Calculated properties

[HSE06 on r²SCAN geometries] amorphous oxide of Ga and Zn in the atomic ratio 2:1, Ga atom (bonded to 4 O; 3.25 Å from the defect) at interstitial H (charge -1; as a hydroxyl; nearest metals Ga at 2.5 Å, Ga at 2.5 Å, Zn at 2.9 Å, Ga at 3.0 Å and Ga at 3.2 Å) (remark: such values missed their lab check; a learned potential made the glass; metals trap two of the electrons, and in HSE06 such forms are almost never as stable as charge +1; includes a lasting rearrangement of the glass): quadrupole coupling C_Q of ⁷¹Ga = 19.5 MHz
[HSE06 ΔSCF on r²SCAN geometries] sinoite (Si2N2O), V_O-V_O associate, charge -2, atom: Si with 3 N at 1.75 to 1.96 Å and 1 Si at 2.31 Å, 1.3 Å from the defect (remark: such values missed their lab check; the frozen core may make Si's shifts 10 to 20% too large): core-level Si 2p binding-energy shift (relative to the perfect crystal) = -2.96 eV
[r²SCAN-D4//ωB97X-D3(BJ)] gas-phase dissociation LaMeCl2 → LaMeCl + Cl (remark: not checked against measurements): bond dissociation energy at 0 K = 5.25 eV
[ωB97M-V//ωB97X-D3(BJ)] Cl⁺ fragment ion production via e⁻ + SiFClBr2 → SiFBr2 + Cl⁺ + 2e⁻ in the gas phase (remark: not checked against measurements): thermochemical threshold energy at 0 K = 17.73 eV
[DFT-r2SCAN] amorphous In-Zn oxide (In:Zn = 1:1), In atom (bonded to 5 O; 3.98 Å from the defect) at interstitial H (charge +1; as a hydroxyl; nearest metals Zn at 2.2 Å, Zn at 2.3 Å, In at 2.4 Å, Zn at 2.8 Å and In at 2.9 Å) (remark: such values missed their lab check, which had only other elements; a learned potential made the glass): quadrupole coupling C_Q of ¹¹⁵In = -299 MHz, field-gradient asymmetry η = 0.30
[rev-vdW-DF2] the reaction SiCl3CH3* → CH3* + SiCl3* on Si-terminated tetragonal MoSi2(112) (remark: not checked against measurements): reaction energy (each species adsorbed separately) = -1.07 eV
[optB88-vdW//r²SCAN+rVV10] pristine Pt(111), tricarbonyl(trimethylenemethane)ruthenium adsorbed on a full inhibitor layer of butanethiol (bound by BuSH → C4H9S* + ½ H2; 5.4 per nm²), less one molecule per cell,, slab cell with a surface area of 1.67 nm² (remark: not checked against measurements): molecular adsorption energy (negative if bound) = -0.80 eV
[DFT-r2SCAN] RuAl (space group Pm-3m, No. 221), Si_Ru center: Bader charge of Si = -0.90 e, magnetic moment of Si = 0.0 μB, relaxation volume = 1.0 Å³, shortest Si-Al distance = 2.71 Å, shortest Si-Ru distance = 2.87 Å
[scalar-relativistic r²SCAN] two-atom system of uncharged Ni and Kr in free space, unrestricted formalism, lowest electronic state obtained: net number of unpaired spins (0.25 Å apart) = 2, net number of unpaired spins (0.3 Å apart) = 0.00, net number of unpaired spins (0.35 Å apart) = 0.00, net number of unpaired spins (0.4 Å apart) = 0.00, net number of unpaired spins (0.45 Å apart) = 4, net number of unpaired spins (0.5 Å apart) = 2
[HSE06 + Boltzmann transport with a constant mean free path] La2Ni5C3 (space group P4/mbm, No. 127), DFT-r2SCAN optimised crystal structure (remark: the same calculation in r2SCAN missed its lab check): ordinary weak-field Hall coefficient at 295 K (negative if electron-like) (field along a) = 2.68 ×10⁻¹⁰ m³/C, ordinary weak-field Hall coefficient at 295 K (negative if electron-like) (field along c) = 49.0 ×10⁻¹⁰ m³/C, ordinary weak-field Hall coefficient at 295 K (negative if electron-like) (averaged over directions) = 18.1 ×10⁻¹⁰ m³/C
[ωB97M-V/C-PCM//B3LYP-D4] Si-O cleavage by aqueous HF/HCl in a Si(OSiH3)2F-OSiH3 cluster representing SiO2, associative route in 1 M pre-associated etchant with 3 extra explicit solvent waters (remark: this method missed its lab check): Gibbs energy barrier at 25 °C (largest rise from the reactants or any minimum reached first) = 74.6 kJ/mol, log10 of the Eyring rate per bond in s⁻¹ (25 °C, 1 mol/L of preassociated etchant) = -0.3
[B2GP-PLYP-D3(BJ)//ωB97X-D3(BJ)] gaseous RuI4, name: ruthenium tetraiodide: electronic energy of the triplet relative to the singlet = 0.62 eV, electronic energy of the quintet relative to the singlet = 0.67 eV
[r²SCAN with HSE06 band edges] rutile GeO2, Zn_Ge center, under the most favourable growth conditions for the dopant, Δμ_Zn = -2.32 eV and Δμ_Ge = -3.25 eV relative to the elemental phases (remark: not checked against measurements): formation energy with Fermi level at valence band top (charge -2) = 6.34 eV, formation energy with Fermi level in mid gap = 2.58 eV
[RPBE on PBEsol geometries] Rh (space group Fm-3m, No. 225), Al on Rh's site at the 1/2⟨110⟩ edge dislocation, 1/2⟨110⟩(111) slip system, dislocation line along ⟨112⟩, one defect every 9.3 Å along the dislocation (remark: the same calculation in r2SCAN missed its lab check in other metals): binding energy to the dislocation (positive if they attract) = 0.25 eV
[ωB97M-V//ωB97X-D3(BJ)] gaseous GeCl3(acac), name: (acetylacetonato)trichlorogermane: change in the cation's energy on relaxing from the neutral's geometry (the cation is rearranged) = -0.72 eV, change in the anion's energy on relaxing from the neutral's geometry = -0.51 eV
[PBE0-D3(BJ)/SMD//B3LYP-D4] aqueous oxidation of the Si-H bond of Si-H at a corner of a ten-atom cage cut from silicon and capped with H, as on a (111) face (a cluster model of silicon) by H2O2, 3 additional explicit water molecules, 1 M etchant, stepwise oxidation (remark: this method missed its lab check): Gibbs energy barrier at 25 °C (largest rise from the reactants or any minimum reached first) = 132.9 kJ/mol, log10 of the Eyring rate per bond in s⁻¹ (25 °C, 1 mol/L of etchant) = -10.5
[r²SCAN+rVV10] ferroelectric o-phase (Pca21) Hf0.5Zr0.5O2 (001) layer between two grounded Mo (110) contacts, 8 cation planes thick, ordered alloy, bcc Mo strained to fit the film, abrupt single-domain model, polarization counted from cubic fluorite, with 1/2 O removed and 1/2 N added for each outermost cation at its top interface, polarized toward the top interface, planes counted from the interface that the polarization points away from (remark: not checked against measurements): mean cation Bader charge in cation plane 7 = 2.66 e, mean cation Bader charge in cation plane 8 = 2.27 e
[ωB97M(2)//PBE0-D3(BJ)] the gas-phase reaction InH2(OEt) → InH2 + OEt (remark: not checked against measurements): bond dissociation enthalpy at 298 K = 333.9 kJ/mol
[DFT-r2SCAN] amorphous In-Zn oxide (In:Zn = 2:1), Zn atom (bonded to 4 O; 2.32 Å from the defect) at interstitial H (charge +1; as a hydroxyl; nearest metals Zn at 2.3 Å, In at 2.6 Å, In at 2.6 Å, Zn at 2.6 Å and In at 2.9 Å) (remark: such values missed their lab check; a learned potential made the glass): quadrupole coupling C_Q of ⁶⁷Zn = -11.7 MHz, field-gradient asymmetry η = 0.13
[a collision-limit estimate on r²SCAN-D4//PBE0-D3(BJ)] gas-phase reaction Ru(hfac)2(CO)2 → Ru(hfac)2(CO) + CO, hfac: hexafluoroacetylacetonato (remark: not checked against measurements): log10 of an upper bound on the high-pressure rate constant in s⁻¹ (200 °C) = -4.3, log10 of an upper bound on the high-pressure rate constant in s⁻¹ (300 °C) = -0.4, log10 of an upper bound on the high-pressure rate constant in s⁻¹ (400 °C) = 2.3
[optB86b-vdW] bilayer of H-WSTe (S-W-Te from the bottom) on MoSe2 midway between AbA BaB and AbA CbC stacking, stacking order: bottom → top, anions: uppercase, in-plane lattices: strained to match (remark: not checked against measurements): electrostatic potential step (vacuum above minus below) = 1368.8 mV
[LAK on r²SCAN geometries] a-InGaZnO (In:Ga:Zn = 1:1:2), O atom (bonded to 2 In and 3 Zn; to 2 In and 2 Zn without the defect; 3.77 Å from the defect) at interstitial H (charge -1; as H on metal; nearest metals Zn at 1.5 Å, In at 2.0 Å, In at 3.3 Å, Zn at 3.6 Å and In at 3.7 Å) (remark: such values missed their lab check; a learned potential made the glass; usually not the lowest form at this charge; includes a lasting rearrangement of the glass): quadrupole coupling C_Q of ¹⁷O = 3.22 MHz
[HSE06 ΔSCF on r²SCAN+rVV10 geometries] (101) surface of α-cristobalite SiO2 bearing 2.4 trimethylsiloxy and 2.4 OH groups per square nanometer, C atom (in C6H10; bonded to 2 H and 2 C; one of 2 alike) of reacted 3-hexyne (turned into C7H13 (with CH3 from the slab, on Si)), surface concentration Γ = 0.61 nm⁻² (remark: not checked against measurements; one of several forms of this termination; other products may be lower): core-level C 1s binding-energy shift (relative to C bonded to 2 H and 2 C in gaseous hexyne) = -2.11 eV
[HSE06-D3(BJ)//r²SCAN+rVV10] β-Si3N4(0001) bearing 6.0 NH2 groups and 6.0 NH groups per nm², reaction N-H* + MoF6 → N-MoF5* + HF (first ligand exchange), lateral cell area of 1.50 nm² (remark: not checked against measurements; other bonds change too): reaction energy (from the separated reactants to the separated products) = -1.37 eV, reaction energy (from the separated reactants to the adsorbed products, before desorption) = -1.21 eV, desorption energy of the gaseous product = -0.16 eV
[DFT-PBEsol] KAu4Sn6 (space group Fddd, No. 70), r²SCAN geometry, a < b < c setting: ballistic conductance per area (across the (001) plane) = 0.169 ×10¹⁵ S/m², ballistic conductance per area (across the (100) plane) = 0.321 ×10¹⁵ S/m², ballistic conductance per area (across the (010) plane) = 0.338 ×10¹⁵ S/m², ballistic conductance per area (across the (110) plane) = 0.328 ×10¹⁵ S/m², ballistic conductance per area (across the (101) plane) = 0.309 ×10¹⁵ S/m², ballistic conductance per area (across the (011) plane) = 0.324 ×10¹⁵ S/m²
[HSE06 ΔSCF on r²SCAN geometries] low-density a-InGaZnO4 (ρ = 5.24 g/cm³), Ga atom (neighbours O at 1.84, 1.87, 1.92, 2.07 and 2.09 Å; nearest metal Ga at 3.08 Å; 2.52 Å from the defect) at interstitial H (charge +1; as a hydroxyl; nearest metals Ga at 2.4 Å, Ga at 2.5 Å, Ga at 2.5 Å, Ga at 2.6 Å and Zn at 2.8 Å) (remark: not checked against measurements; a learned potential made the glass; without the cell's charged background, about 0.2 eV higher per unit of positive charge): core-level Ga 2p binding-energy shift (relative to its element's mean in the defect-free film) = 0.69 eV
[transition-state theory on rev-vdW-DF2//r²SCAN+rVV10] bare Ru(0001), reaction HfCp(NMe2)3 → Hf(C5H5)(NMe2)2* + NMe2* (HfCp(NMe2)3 = (cyclopentadienyl)tris(dimethylamido)hafnium) at a full inhibitor layer of butanethiol (bound by BuSH → C4H9S* + ½ H2; 5.7 per nm²), less one molecule per cell,, 1.57 nm² cell, gas at 10 Pa (remark: not checked against measurements; from a constrained structure, not a true saddle; the final products' energy is unknown; with estimated vibrations): log10 of the net rate per site in s⁻¹, ignoring competing reactions (150 °C) = -65.2, log10 of the net rate per site in s⁻¹, ignoring competing reactions (250 °C) = -54.1, log10 of the net rate per site in s⁻¹, ignoring competing reactions (350 °C) = -46.5
[PBEsol on r²SCAN+rVV10 geometries] Ge-doped rutile TiO2 (6 Ge replacing Ti in 8 formula units), one special quasirandom structure, stress-free, Imm2 symmetry, parent rutile axes with a ≤ b (remark: not checked against measurements): mean Born effective charge of O along a = -2.33 e, mean Born effective charge of O along b = -2.33 e, mean Born effective charge of O along c = -2.57 e
[DFT-r2SCAN] O interstitial in amorphous In-Ga-Zn-O (In:Ga:Zn = 1:1:4), charge -2, as an oxide ion, with O bonded to Zn at 1.97 Å, Zn at 2.00 Å, Zn at 2.05 Å, Zn at 2.11 Å (remark: a learned potential made the glass): highest harmonic wavenumber of the defect's atoms, with the host held = 502 cm-1, Bader charge of that O = -1.28 e
[optB88-vdW//rev-vdW-DF2] CH3N(CH2)CH2C(CH3)(O)O* on Cu(111) (remark: the same calculation in rev-vdW-DF2 missed its lab check): formation energy (against CH4(g), NH3(g), H2O(g) and H2(g)) = 5.38 eV
[r²SCAN+rVV10] PH3 on fluorinated rutile SnO2(110) (4.7 terminal F and 4.7 bridging F per nm²), 0.78 intact molecules per nm² (remark: at best metastable, as a reacted form is lower in r2SCAN+rVV10): shortest nonbonded distance from adsorbate P to surface Sn = 3.77 Å, largest change in P-H bond length on adsorption = -0.012 Å
[DFT-r2SCAN] Ge (space group Fd-3m, No. 227), ordered alloy with B on 1 of 16 Ge sites, cell formula Ge15B, SG F-43m, charge 0, tensile axis [111], other σij = 0: transverse strain (along [1-10], at 1% tensile strain) = -0.2 %, transverse strain (along [1-10], at 2.5% tensile strain) = -0.4 %, transverse strain (along [1-10], at 5% tensile strain) = -0.8 %, transverse strain (along [1-10], at 7.5% tensile strain) = -1.0 %, transverse strain (along [1-10], at 10% tensile strain) = -1.3 %, transverse strain (along [1-10], at 12.5% tensile strain) = -1.5 %